DFT results

* Pt4 S4 Se6 Ti1 in P3m1, strained +4.5% in shear between [1$\bar{1}$00] and [0001]: r²SCAN+D3(BJ) mean distance to the nearest neighbour 2.462 Å, shortest distance from S to its first shell of neighbours 2.400 Å, longest distance from S to its first shell of neighbours 2.448 Å
* C15 ScNi$_2$, [001] axis strained by +2%, remaining dimensions unchanged: r2SCAN meta-GGA mean distance to the nearest neighbour 2.562 Å, shortest distance from Sc to its first shell of neighbours 2.844 Å, longest distance from Sc to its first shell of neighbours 2.985 Å
* Hg5 Mg1 S2 Te4 in P3m1, +2.4% biaxial strain in (0001), no Poisson relaxation: r2SCAN meta-GGA mean distance to the nearest neighbour 2.745 Å, shortest distance from Te to its first shell of neighbours 2.813 Å, longest distance from Te to its first shell of neighbours 2.880 Å
* Au1 Ca1 Ga1 in Pnma, strained +5.4% in shear between [001] and [100]: r2SCAN meta-GGA mean distance to the nearest neighbour 2.773 Å, shortest distance from Ca to its first shell of neighbours 3.021 Å, longest distance from Ca to its first shell of neighbours 3.838 Å